A neutral gallium vacancy (V<sub>Ga</sub>) in Ta<sub>5</sub>GaB<sub>2</sub> (Fmmm, orthorhombic) (periodic cell with 32 atoms) was studied in r2SCAN+D3(BJ), where its density of states within about 0.4 eV of the Fermi level equals 0.530 states/eV per atom.